{"formula": "monoclinic MgUCl₆", "sg": "C2/m", "xc": "r²SCAN+rVV10 shifted to the HSE06 gap", "direct-transition absorption onset at α = 1 × 10⁴ cm⁻¹ [eV]": 3.29, "theoretical offset of the absorption onset above the band gap [eV]": 0.13, "direct-transition absorption onset at α = 10 × 10⁴ cm⁻¹ [eV]": 5.41, "direct optical absorption coefficient α at λ = 589 nm [per μm]": 0.00, "limiting efficiency of a 0.5-micrometre-thick solar cell based on the direct absorption spectrum [%]": 1.1}
{"formula": "monoclinic Na₃Li₂PuO₆", "sg": "C2/m", "xc": "r²SCAN shifted to the HSE06 gap", "direct-transition absorption onset at α = 1 × 10⁴ cm⁻¹ [eV]": 3.46, "theoretical offset of the absorption onset above the band gap [eV]": 0.13, "direct-transition absorption onset at α = 10 × 10⁴ cm⁻¹ [eV]": 3.56, "direct optical absorption coefficient α at λ = 589 nm [per μm]": 0.00, "limiting efficiency of a 0.5-micrometre-thick solar cell based on the direct absorption spectrum [%]": 1.4}
{"formula": "C12H10Hg", "sg": "P21/c", "xc": "r²SCAN+rVV10 shifted to the HSE06 gap", "direct-transition absorption onset at α = 1 × 10⁴ cm⁻¹ [eV]": 4.90, "theoretical offset of the absorption onset above the band gap [eV]": 0.19, "direct-transition absorption onset at α = 10 × 10⁴ cm⁻¹ [eV]": 4.96, "direct optical absorption coefficient α at λ = 589 nm [per μm]": 0.00, "limiting efficiency of a 0.5-micrometre-thick solar cell based on the direct absorption spectrum [%]": 0.0}
{"formula": "monoclinic Cs₄NaHf₃H₂F₁₉", "sg": "P2₁/m", "xc": "r²SCAN shifted to the HSE06 gap", "direct-transition absorption onset at α = 1 × 10⁴ cm⁻¹ [eV]": 9.37, "theoretical offset of the absorption onset above the band gap [eV]": 0.20, "direct-transition absorption onset at α = 10 × 10⁴ cm⁻¹ [eV]": 9.61, "direct optical absorption coefficient α at λ = 589 nm [per μm]": 0.00, "limiting efficiency of a 0.5-micrometre-thick solar cell based on the direct absorption spectrum [%]": 0.0}
{"formula": "monoclinic Cs₃U₂O₆(PO₄)", "sg": "C2/c", "xc": "r²SCAN shifted to the HSE06 gap with spin–orbit coupling", "direct-transition absorption onset at α = 1 × 10⁴ cm⁻¹ [eV]": 4.05, "theoretical offset of the absorption onset above the band gap [eV]": 0.25, "direct-transition absorption onset at α = 10 × 10⁴ cm⁻¹ [eV]": 5.03, "direct optical absorption coefficient α at λ = 589 nm [per μm]": 0.00, "limiting efficiency of a 0.5-micrometre-thick solar cell based on the direct absorption spectrum [%]": 0.1}
{"formula": "monoclinic Na₂FeH₂F₈", "sg": "C2/m", "xc": "r²SCAN+U shifted to the HSE06 gap", "direct-transition absorption onset at α = 1 × 10⁴ cm⁻¹ [eV]": 2.79, "theoretical offset of the absorption onset above the band gap [eV]": 0.13, "direct-transition absorption onset at α = 10 × 10⁴ cm⁻¹ [eV]": 4.14, "direct optical absorption coefficient α at λ = 589 nm [per μm]": 0.00, "limiting efficiency of a 0.5-micrometre-thick solar cell based on the direct absorption spectrum [%]": 2.8}
{"formula": "triclinic MnCr(PO₄)₂", "sg": "P1", "xc": "r²SCAN+U shifted to the HSE06 gap", "direct-transition absorption onset at α = 1 × 10⁴ cm⁻¹ [eV]": 2.82, "theoretical offset of the absorption onset above the band gap [eV]": 0.06, "direct-transition absorption onset at α = 10 × 10⁴ cm⁻¹ [eV]": 3.16, "direct optical absorption coefficient α at λ = 589 nm [per μm]": 0.00, "limiting efficiency of a 0.5-micrometre-thick solar cell based on the direct absorption spectrum [%]": 6.6}
{"formula": "C10H10AgBF4N4S", "sg": "P21212", "xc": "r²SCAN+rVV10 shifted to the HSE06 gap", "direct-transition absorption onset at α = 1 × 10⁴ cm⁻¹ [eV]": 4.02, "theoretical offset of the absorption onset above the band gap [eV]": 0.04, "direct-transition absorption onset at α = 10 × 10⁴ cm⁻¹ [eV]": 4.25, "direct optical absorption coefficient α at λ = 589 nm [per μm]": 0.00, "limiting efficiency of a 0.5-micrometre-thick solar cell based on the direct absorption spectrum [%]": 0.0}
{"formula": "MnH2Br4", "sg": "P-1", "xc": "r²SCAN+U+rVV10 shifted to the HSE06 gap", "direct-transition absorption onset at α = 1 × 10⁴ cm⁻¹ [eV]": 4.72, "theoretical offset of the absorption onset above the band gap [eV]": 0.49, "direct-transition absorption onset at α = 10 × 10⁴ cm⁻¹ [eV]": 5.46, "direct optical absorption coefficient α at λ = 589 nm [per μm]": 0.00, "limiting efficiency of a 0.5-micrometre-thick solar cell based on the direct absorption spectrum [%]": 0.0}
{"formula": "orthorhombic LaNb₂O₆Cl", "sg": "Pnma", "xc": "r²SCAN shifted to the HSE06 gap", "direct-transition absorption onset at α = 1 × 10⁴ cm⁻¹ [eV]": 4.44, "theoretical offset of the absorption onset above the band gap [eV]": 0.29, "direct-transition absorption onset at α = 10 × 10⁴ cm⁻¹ [eV]": 4.78, "direct optical absorption coefficient α at λ = 589 nm [per μm]": 0.00, "limiting efficiency of a 0.5-micrometre-thick solar cell based on the direct absorption spectrum [%]": 0.0}
{"formula": "Zn(NH3)CO3", "sg": "Pna21", "xc": "r²SCAN+rVV10 shifted to the HSE06 gap", "direct-transition absorption onset at α = 1 × 10⁴ cm⁻¹ [eV]": 6.99, "theoretical offset of the absorption onset above the band gap [eV]": 1.19, "direct-transition absorption onset at α = 10 × 10⁴ cm⁻¹ [eV]": 7.75, "direct optical absorption coefficient α at λ = 589 nm [per μm]": 0.00, "limiting efficiency of a 0.5-micrometre-thick solar cell based on the direct absorption spectrum [%]": 0.0}
{"formula": "orthorhombic Tl₂GaF₅", "sg": "Cmcm", "xc": "r²SCAN shifted to the HSE06 gap", "direct-transition absorption onset at α = 1 × 10⁴ cm⁻¹ [eV]": 5.28, "theoretical offset of the absorption onset above the band gap [eV]": 0.09, "direct-transition absorption onset at α = 10 × 10⁴ cm⁻¹ [eV]": 5.64, "direct optical absorption coefficient α at λ = 589 nm [per μm]": 0.00, "limiting efficiency of a 0.5-micrometre-thick solar cell based on the direct absorption spectrum [%]": 0.0}
{"formula": "monoclinic RbSnF₅", "sg": "C2/c", "xc": "r²SCAN shifted to the HSE06 gap", "direct-transition absorption onset at α = 1 × 10⁴ cm⁻¹ [eV]": 7.74, "theoretical offset of the absorption onset above the band gap [eV]": 0.50, "direct-transition absorption onset at α = 10 × 10⁴ cm⁻¹ [eV]": 8.17, "direct optical absorption coefficient α at λ = 589 nm [per μm]": 0.00, "limiting efficiency of a 0.5-micrometre-thick solar cell based on the direct absorption spectrum [%]": 0.0}
{"formula": "monoclinic ordered Mg₀.₅Zn₀.₅Br₂", "sg": "C2/m", "xc": "r²SCAN+rVV10 shifted to the HSE06 gap", "direct-transition absorption onset at α = 1 × 10⁴ cm⁻¹ [eV]": 4.76, "theoretical offset of the absorption onset above the band gap [eV]": 0.12, "direct-transition absorption onset at α = 10 × 10⁴ cm⁻¹ [eV]": 5.38, "direct optical absorption coefficient α at λ = 589 nm [per μm]": 0.00, "limiting efficiency of a 0.5-micrometre-thick solar cell based on the direct absorption spectrum [%]": 0.0}
{"formula": "trigonal RbU(PO₄)₂", "sg": "P3̄m1", "xc": "r²SCAN+U shifted to the HSE06 gap", "direct-transition absorption onset at α = 1 × 10⁴ cm⁻¹ [eV]": 4.18, "theoretical offset of the absorption onset above the band gap [eV]": 0.24, "direct-transition absorption onset at α = 10 × 10⁴ cm⁻¹ [eV]": 4.37, "direct optical absorption coefficient α at λ = 589 nm [per μm]": 0.00, "limiting efficiency of a 0.5-micrometre-thick solar cell based on the direct absorption spectrum [%]": 0.0}
{"formula": "TaNb2O7F", "sg": "Cmmm", "xc": "r²SCAN shifted to the HSE06 gap", "direct-transition absorption onset at α = 1 × 10⁴ cm⁻¹ [eV]": 3.89, "theoretical offset of the absorption onset above the band gap [eV]": 0.69, "direct-transition absorption onset at α = 10 × 10⁴ cm⁻¹ [eV]": 4.17, "direct optical absorption coefficient α at λ = 589 nm [per μm]": 0.00, "limiting efficiency of a 0.5-micrometre-thick solar cell based on the direct absorption spectrum [%]": 0.1}
{"formula": "orthorhombic Bi₂Ga₂Cr₂O₉", "sg": "Pbam", "xc": "r²SCAN+U shifted to the HSE06 gap", "direct-transition absorption onset at α = 1 × 10⁴ cm⁻¹ [eV]": 3.69, "theoretical offset of the absorption onset above the band gap [eV]": 0.59, "direct-transition absorption onset at α = 10 × 10⁴ cm⁻¹ [eV]": 4.95, "direct optical absorption coefficient α at λ = 589 nm [per μm]": 0.00, "limiting efficiency of a 0.5-micrometre-thick solar cell based on the direct absorption spectrum [%]": 0.6}
{"formula": "tetragonal Rb₂Na₄Co₂O₅", "sg": "P4₂/mnm", "xc": "r²SCAN+U shifted to the HSE06 gap", "direct-transition absorption onset at α = 1 × 10⁴ cm⁻¹ [eV]": 3.60, "theoretical offset of the absorption onset above the band gap [eV]": 0.38, "direct-transition absorption onset at α = 10 × 10⁴ cm⁻¹ [eV]": 4.30, "direct optical absorption coefficient α at λ = 589 nm [per μm]": 0.00, "limiting efficiency of a 0.5-micrometre-thick solar cell based on the direct absorption spectrum [%]": 1.0}
{"formula": "monoclinic Na₂Zn₃F₈", "sg": "C2/m", "xc": "r²SCAN shifted to the HSE06 gap", "direct-transition absorption onset at α = 1 × 10⁴ cm⁻¹ [eV]": 7.55, "theoretical offset of the absorption onset above the band gap [eV]": 0.82, "direct-transition absorption onset at α = 10 × 10⁴ cm⁻¹ [eV]": 8.47, "direct optical absorption coefficient α at λ = 589 nm [per μm]": 0.00, "limiting efficiency of a 0.5-micrometre-thick solar cell based on the direct absorption spectrum [%]": 0.0}
{"formula": "trigonal LaScMoO₆", "sg": "P312", "xc": "r²SCAN shifted to the HSE06 gap", "direct-transition absorption onset at α = 1 × 10⁴ cm⁻¹ [eV]": 4.14, "theoretical offset of the absorption onset above the band gap [eV]": 0.18, "direct-transition absorption onset at α = 10 × 10⁴ cm⁻¹ [eV]": 4.38, "direct optical absorption coefficient α at λ = 589 nm [per μm]": 0.00, "limiting efficiency of a 0.5-micrometre-thick solar cell based on the direct absorption spectrum [%]": 0.0}
{"formula": "rhombohedral Rb₂HgZrCl₆", "sg": "R3̄", "xc": "r²SCAN+rVV10 shifted to the HSE06 gap", "direct-transition absorption onset at α = 1 × 10⁴ cm⁻¹ [eV]": 3.19, "theoretical offset of the absorption onset above the band gap [eV]": 0.13, "direct-transition absorption onset at α = 10 × 10⁴ cm⁻¹ [eV]": 3.29, "direct optical absorption coefficient α at λ = 589 nm [per μm]": 0.00, "limiting efficiency of a 0.5-micrometre-thick solar cell based on the direct absorption spectrum [%]": 2.6}
{"formula": "orthorhombic Ba(NH₃)₂(BH₄)₂", "sg": "Pnc2", "xc": "r²SCAN+rVV10 shifted to the HSE06 gap", "direct-transition absorption onset at α = 1 × 10⁴ cm⁻¹ [eV]": 7.01, "theoretical offset of the absorption onset above the band gap [eV]": 0.05, "direct-transition absorption onset at α = 10 × 10⁴ cm⁻¹ [eV]": 7.85, "direct optical absorption coefficient α at λ = 589 nm [per μm]": 0.00, "limiting efficiency of a 0.5-micrometre-thick solar cell based on the direct absorption spectrum [%]": 0.0}
{"formula": "C5H9N2O8Yb", "sg": "C2221", "xc": "r²SCAN+rVV10 shifted to the HSE06 gap", "direct-transition absorption onset at α = 1 × 10⁴ cm⁻¹ [eV]": 4.84, "theoretical offset of the absorption onset above the band gap [eV]": 0.02, "direct-transition absorption onset at α = 10 × 10⁴ cm⁻¹ [eV]": 9.17, "direct optical absorption coefficient α at λ = 589 nm [per μm]": 0.00, "limiting efficiency of a 0.5-micrometre-thick solar cell based on the direct absorption spectrum [%]": 0.0}
{"formula": "monoclinic C₅H₁₁NO₂S", "sg": "C2/c", "xc": "r²SCAN+rVV10 shifted to the HSE06 gap", "direct-transition absorption onset at α = 1 × 10⁴ cm⁻¹ [eV]": 5.61, "theoretical offset of the absorption onset above the band gap [eV]": 0.58, "direct-transition absorption onset at α = 10 × 10⁴ cm⁻¹ [eV]": 6.94, "direct optical absorption coefficient α at λ = 589 nm [per μm]": 0.00, "limiting efficiency of a 0.5-micrometre-thick solar cell based on the direct absorption spectrum [%]": 0.0}